compound; symmetry; theory; density of states N(E) averaged over approximately E_F ± 0.2 eV [states/eV per atom]; spin polarization P close to the Fermi level [%]; maximum atom-resolved spin moment [μB]
Ni₇Pt₂; P6̄2m, #189; r²SCAN; 1.224; -74.81; 0.890